{"compound": "Co₂OsPd₂", "space_group": "P6₃/mmc, #194", "method": "r2SCAN", "maximum local moment m_max [Bohr magnetons]": 2.01, "net magnetization [T]": 0.00, "magnitude of the spin polarization at the Fermi level [%]": 0.0, "magnetic energy difference ΔE = E_other − EFM (lowest-energy other order) [meV per magnetic atom]": -52.8}
{"compound": "Cr₂VS₄", "space_group": "Cm, #8", "method": "r2SCAN", "maximum local moment m_max [Bohr magnetons]": 2.59, "net magnetization [T]": 0.00}